HSE06 (relaxed in HSE06) predicts that one extra H2O molecule (intact or dissociated into two OH groups) in a-InGaZnO4 (cooling rate 3 K/ps) (Fermi level at the conduction band minimum, against water vapour) (remark: a learned potential made the glass; not checked against measurements, and a related check on crystals missed; without dispersion) has a standard deviation over sites beside voids of the formation energy (charge 0, as two hydroxyls) of 0.29 eV and a standard deviation over sites beside voids of the formation energy (charge 0, as a whole molecule) of 0.19 eV.